When LiCuF₄ (P2₁/c) is calculated with DFT (r2SCAN), the F p character of the valence band edge is 82 %.

When SrCuF₄ (I4/mcm) is calculated with DFT (r2SCAN), the F p character of the valence band edge is 31 %.